Simulation summary

| crystal | system | theory | remark | total energy minus that of the polar form [meV per 8-atom cell] |
|---|---|---|---|---|
| an NbOI2-type monolayer of NbOBr2 | at +2% biaxial strain, in a form with the cell's two metals shifted opposite ways, on the polar form's lattice | LDA | not checked against measurements | 6.28 |
| an NbOI2-type monolayer of NbOI2 | at -4% biaxial strain, in a form with no polar shift, on the polar form's lattice | r2SCAN | not checked against measurements; it has no polar well | 0.0 |
| single layer of NbOI2-type NbOCl2 | in a form with no polar shift, on the polar form's lattice | LDA | not checked against measurements | 3.20 |